Calculations on Sn on Si's site next to interstitial Cu in alpha-quartz SiO2 (space group P3221) (charge 0, spin 1/2, about C1 symmetry, nucleus: Cu with 3 O at 1.97 to 2.05 Å, part of the defect, 3.0 Å from the atom with the most spin) with HSE06 (remark: transition-metal guests' couplings missed their lab check; this charge is never the stable one) yield a ⁶³Cu A-tensor eigenvalue with the smallest absolute value of -12.5 MHz, a ⁶³Cu hyperfine A-tensor eigenvalue with the second-largest absolute value of -20.5 MHz, a largest-magnitude principal value of the ⁶³Cu hyperfine tensor of -29.3 MHz and a core-shell contribution to the ⁶³Cu isotropic HFCC of -2.84 MHz.